isolated neutral Li–C diatomic system, lowest-energy state found, separate α and β spatial orbitals / scalar-relativistic r2SCAN / number of unpaired electrons (n$_α$ − n$_β$) at r = 0.6 Å: 1 / number of unpaired electrons (n$_α$ − n$_β$) at r = 0.7 Å: 1 / number of unpaired electrons (n$_α$ − n$_β$) at r = 0.8 Å: 1 / number of unpaired electrons (n$_α$ − n$_β$) at r = 0.9 Å: 1 / number of unpaired electrons (n$_α$ − n$_β$) at r = 1 Å: 1 / number of unpaired electrons (n$_α$ − n$_β$) at r = 1.1 Å: 1
isolated neutral Ru–Rh diatomic system, lowest-energy state found, separate α and β spatial orbitals / scalar-relativistic CCSD(T) (remark: unlike r2SCAN's) / number of unpaired electrons (n$_α$ − n$_β$) at r = 0.6 Å: 3 / number of unpaired electrons (n$_α$ − n$_β$) at r = 0.8 Å: 5
isolated neutral Ba–Ta diatomic system, lowest-energy state found, separate α and β spatial orbitals / scalar-relativistic r2SCAN / number of unpaired electrons (n$_α$ − n$_β$) at r = 1.5 Å: 3 / number of unpaired electrons (n$_α$ − n$_β$) at r = 1.6 Å: 3 / number of unpaired electrons (n$_α$ − n$_β$) at r = 1.8 Å: 3 / number of unpaired electrons (n$_α$ − n$_β$) at r = 2 Å: 5 / number of unpaired electrons (n$_α$ − n$_β$) at r = 2.2 Å: 5 / number of unpaired electrons (n$_α$ − n$_β$) at r = 2.4 Å: 5
isolated neutral Ti–Br diatomic system, lowest-energy state found, separate α and β spatial orbitals / scalar-relativistic LDA (remark: unlike r2SCAN's) / number of unpaired electrons (n$_α$ − n$_β$) at r = 1 Å: 1 / number of unpaired electrons (n$_α$ − n$_β$) at r = 1.1 Å: 3 / number of unpaired electrons (n$_α$ − n$_β$) at r = 1.2 Å: 3 / number of unpaired electrons (n$_α$ − n$_β$) at r = 2 Å: 1
isolated neutral Zn–I diatomic system, lowest-energy state found, separate α and β spatial orbitals / scalar-relativistic Hartree-Fock (remark: unlike r2SCAN's) / number of unpaired electrons (n$_α$ − n$_β$) at r = 0.4 Å: 3
isolated neutral Tc–Lu diatomic system, lowest-energy state found, separate α and β spatial orbitals / scalar-relativistic ωB97M-V (remark: unlike r2SCAN's) / number of unpaired electrons (n$_α$ − n$_β$) at r = 0.4 Å: 2
an isolated pair of neutral Mg and S atoms, lowest electronic state found, spin-unrestricted / scalar-relativistic PBE0 (remark: unlike r2SCAN's) / number of unpaired electrons (n$_α$ − n$_β$) at r = 0.125 Å: 2 / number of unpaired electrons (n$_α$ − n$_β$) at r = 0.15 Å: 2 / number of unpaired electrons (n$_α$ − n$_β$) at r = 0.3 Å: 2
an isolated pair of neutral Ar and Y atoms, lowest electronic state found, spin-unrestricted / scalar-relativistic CCSD(T) (remark: unlike r2SCAN's) / number of unpaired electrons (n$_α$ − n$_β$) at r = 1.2 Å: 1
an isolated pair of neutral La and Os atoms, lowest electronic state found, spin-unrestricted / scalar-relativistic r2SCAN / number of unpaired electrons (n$_α$ − n$_β$) at r = 0.9 Å: 1 / number of unpaired electrons (n$_α$ − n$_β$) at r = 1 Å: 1 / number of unpaired electrons (n$_α$ − n$_β$) at r = 1.1 Å: 1 / number of unpaired electrons (n$_α$ − n$_β$) at r = 1.2 Å: 1 / number of unpaired electrons (n$_α$ − n$_β$) at r = 1.3 Å: 1 / number of unpaired electrons (n$_α$ − n$_β$) at r = 1.4 Å: 1
isolated neutral H–Ne diatomic system, lowest-energy state found, separate α and β spatial orbitals / scalar-relativistic r2SCAN / number of unpaired electrons (n$_α$ − n$_β$) at r = 2 Å: 1 / number of unpaired electrons (n$_α$ − n$_β$) at r = 2.2 Å: 1 / number of unpaired electrons (n$_α$ − n$_β$) at r = 2.4 Å: 1
an isolated pair of neutral Al and Os atoms, lowest electronic state found, spin-unrestricted / scalar-relativistic r2SCAN / number of unpaired electrons (n$_α$ − n$_β$) at r = 0.25 Å: 1 / number of unpaired electrons (n$_α$ − n$_β$) at r = 0.3 Å: 1 / number of unpaired electrons (n$_α$ − n$_β$) at r = 0.35 Å: 1 / number of unpaired electrons (n$_α$ − n$_β$) at r = 0.4 Å: 1 / number of unpaired electrons (n$_α$ − n$_β$) at r = 0.45 Å: 1 / number of unpaired electrons (n$_α$ − n$_β$) at r = 0.5 Å: 1
isolated neutral He–Ne diatomic system, lowest-energy state found, separate α and β spatial orbitals / scalar-relativistic r2SCAN / number of unpaired electrons (n$_α$ − n$_β$) at r = 0.05 Å: 0.00 / number of unpaired electrons (n$_α$ − n$_β$) at r = 0.07 Å: 0.00 / number of unpaired electrons (n$_α$ − n$_β$) at r = 0.1 Å: 0.00 / number of unpaired electrons (n$_α$ − n$_β$) at r = 0.125 Å: 0.00 / number of unpaired electrons (n$_α$ − n$_β$) at r = 0.15 Å: 0.00 / number of unpaired electrons (n$_α$ − n$_β$) at r = 0.2 Å: 0.00
isolated neutral Ca–Mo diatomic system, lowest-energy state found, separate α and β spatial orbitals / scalar-relativistic PBE0 (remark: unlike r2SCAN's) / number of unpaired electrons (n$_α$ − n$_β$) at r = 1.3 Å: 2 / number of unpaired electrons (n$_α$ − n$_β$) at r = 1.4 Å: 2 / number of unpaired electrons (n$_α$ − n$_β$) at r = 1.5 Å: 2 / number of unpaired electrons (n$_α$ − n$_β$) at r = 1.6 Å: 2 / number of unpaired electrons (n$_α$ − n$_β$) at r = 1.8 Å: 2
isolated neutral Zr–Pt diatomic system, lowest-energy state found, separate α and β spatial orbitals / scalar-relativistic LDA (remark: unlike r2SCAN's) / number of unpaired electrons (n$_α$ − n$_β$) at r = 0.35 Å: 2 / number of unpaired electrons (n$_α$ − n$_β$) at r = 0.4 Å: 0.00
isolated neutral Ar–Re diatomic system, lowest-energy state found, separate α and β spatial orbitals / scalar-relativistic CCSD(T) (remark: unlike r2SCAN's) / number of unpaired electrons (n$_α$ − n$_β$) at r = 0.9 Å: 1 / number of unpaired electrons (n$_α$ − n$_β$) at r = 1.8 Å: 5
isolated neutral Te–Cs diatomic system, lowest-energy state found, separate α and β spatial orbitals / scalar-relativistic r2SCAN / number of unpaired electrons (n$_α$ − n$_β$) at r = 1 Å: 1 / number of unpaired electrons (n$_α$ − n$_β$) at r = 1.1 Å: 1 / number of unpaired electrons (n$_α$ − n$_β$) at r = 1.2 Å: 1 / number of unpaired electrons (n$_α$ − n$_β$) at r = 1.3 Å: 1 / number of unpaired electrons (n$_α$ − n$_β$) at r = 1.4 Å: 1 / number of unpaired electrons (n$_α$ − n$_β$) at r = 1.5 Å: 1
isolated neutral Ge–Rb diatomic system, lowest-energy state found, separate α and β spatial orbitals / scalar-relativistic LDA (remark: unlike r2SCAN's) / number of unpaired electrons (n$_α$ − n$_β$) at r = 0.5 Å: 1 / number of unpaired electrons (n$_α$ − n$_β$) at r = 2.2 Å: 1
isolated neutral Sn–Ta diatomic system, lowest-energy state found, separate α and β spatial orbitals / scalar-relativistic r2SCAN (remark: spin-contaminated, so the true ground state's may differ) / number of unpaired electrons (n$_α$ − n$_β$) at r = 0.4 Å: 3 / number of unpaired electrons (n$_α$ − n$_β$) at r = 1.8 Å: 1 / number of unpaired electrons (n$_α$ − n$_β$) at r = 2 Å: 1 / number of unpaired electrons (n$_α$ − n$_β$) at r = 2.2 Å: 1
isolated neutral Fe–Pt diatomic system, lowest-energy state found, separate α and β spatial orbitals / scalar-relativistic ωB97M-V (remark: unlike r2SCAN's) / number of unpaired electrons (n$_α$ − n$_β$) at r = 0.5 Å: 0.00
an isolated pair of neutral Mg and Cr atoms, lowest electronic state found, spin-unrestricted / scalar-relativistic PBE0 (remark: unlike r2SCAN's) / number of unpaired electrons (n$_α$ − n$_β$) at r = 1.5 Å: 6
isolated neutral B–La diatomic system, lowest-energy state found, separate α and β spatial orbitals / scalar-relativistic PBE0 (remark: unlike r2SCAN's) / number of unpaired electrons (n$_α$ − n$_β$) at r = 0.15 Å: 0.00
isolated neutral In–Ba diatomic system, lowest-energy state found, separate α and β spatial orbitals / scalar-relativistic PBE0 (remark: unlike r2SCAN's) / number of unpaired electrons (n$_α$ − n$_β$) at r = 0.6 Å: 3 / number of unpaired electrons (n$_α$ − n$_β$) at r = 0.9 Å: 3
isolated neutral Y–Tc diatomic system, lowest-energy state found, separate α and β spatial orbitals / scalar-relativistic r2SCAN (remark: spin-contaminated, so the true ground state's may differ) / number of unpaired electrons (n$_α$ − n$_β$) at r = 0.4 Å: 0.00 / number of unpaired electrons (n$_α$ − n$_β$) at r = 0.45 Å: 0.00 / number of unpaired electrons (n$_α$ − n$_β$) at r = 0.5 Å: 0.00
isolated neutral S–Mo diatomic system, lowest-energy state found, separate α and β spatial orbitals / scalar-relativistic LDA (remark: unlike r2SCAN's) / number of unpaired electrons (n$_α$ − n$_β$) at r = 0.9 Å: 0.00 / number of unpaired electrons (n$_α$ − n$_β$) at r = 1.4 Å: 2 / number of unpaired electrons (n$_α$ − n$_β$) at r = 1.5 Å: 2 / number of unpaired electrons (n$_α$ − n$_β$) at r = 1.6 Å: 2 / number of unpaired electrons (n$_α$ − n$_β$) at r = 1.8 Å: 2
an isolated pair of neutral As and Pd atoms, lowest electronic state found, spin-unrestricted / scalar-relativistic r2SCAN / number of unpaired electrons (n$_α$ − n$_β$) at r = 1.4 Å: 3 / number of unpaired electrons (n$_α$ − n$_β$) at r = 1.5 Å: 3 / number of unpaired electrons (n$_α$ − n$_β$) at r = 1.6 Å: 1 / number of unpaired electrons (n$_α$ − n$_β$) at r = 1.8 Å: 1 / number of unpaired electrons (n$_α$ − n$_β$) at r = 2 Å: 3 / number of unpaired electrons (n$_α$ − n$_β$) at r = 2.2 Å: 3
isolated neutral N–Pd diatomic system, lowest-energy state found, separate α and β spatial orbitals / scalar-relativistic ωB97M-V (remark: unlike r2SCAN's) / number of unpaired electrons (n$_α$ − n$_β$) at r = 1.1 Å: 1
isolated neutral Br–Cd diatomic system, lowest-energy state found, separate α and β spatial orbitals / scalar-relativistic r2SCAN / number of unpaired electrons (n$_α$ − n$_β$) at r = 1 Å: 1 / number of unpaired electrons (n$_α$ − n$_β$) at r = 1.1 Å: 1 / number of unpaired electrons (n$_α$ − n$_β$) at r = 1.2 Å: 1 / number of unpaired electrons (n$_α$ − n$_β$) at r = 1.3 Å: 1 / number of unpaired electrons (n$_α$ − n$_β$) at r = 1.4 Å: 1 / number of unpaired electrons (n$_α$ − n$_β$) at r = 1.5 Å: 1
an isolated pair of neutral C and Zr atoms, lowest electronic state found, spin-unrestricted / scalar-relativistic r2SCAN / number of unpaired electrons (n$_α$ − n$_β$) at r = 0.4 Å: 2 / number of unpaired electrons (n$_α$ − n$_β$) at r = 0.45 Å: 2 / number of unpaired electrons (n$_α$ − n$_β$) at r = 0.7 Å: 2 / number of unpaired electrons (n$_α$ − n$_β$) at r = 0.8 Å: 2 / number of unpaired electrons (n$_α$ − n$_β$) at r = 0.9 Å: 2 / number of unpaired electrons (n$_α$ − n$_β$) at r = 1 Å: 2
an isolated pair of neutral Nb and Sb atoms, lowest electronic state found, spin-unrestricted / scalar-relativistic PBE0 (remark: unlike r2SCAN's) / number of unpaired electrons (n$_α$ − n$_β$) at r = 0.4 Å: 0.00 / number of unpaired electrons (n$_α$ − n$_β$) at r = 0.45 Å: 0.00
isolated neutral Ar–Sn diatomic system, lowest-energy state found, separate α and β spatial orbitals / scalar-relativistic Hartree-Fock (remark: unlike r2SCAN's) / number of unpaired electrons (n$_α$ − n$_β$) at r = 0.4 Å: 2 / number of unpaired electrons (n$_α$ − n$_β$) at r = 0.45 Å: 4
isolated neutral Cs–Hf diatomic system, lowest-energy state found, separate α and β spatial orbitals / scalar-relativistic r2SCAN (remark: spin-contaminated, so the true ground state's may differ) / number of unpaired electrons (n$_α$ − n$_β$) at r = 0.5 Å: 1
isolated neutral Sr–Y diatomic system, lowest-energy state found, separate α and β spatial orbitals / scalar-relativistic ωB97M-V (remark: unlike r2SCAN's) / number of unpaired electrons (n$_α$ − n$_β$) at r = 2 Å: 1 / number of unpaired electrons (n$_α$ − n$_β$) at r = 2.2 Å: 1 / number of unpaired electrons (n$_α$ − n$_β$) at r = 2.8 Å: 3 / number of unpaired electrons (n$_α$ − n$_β$) at r = 3 Å: 3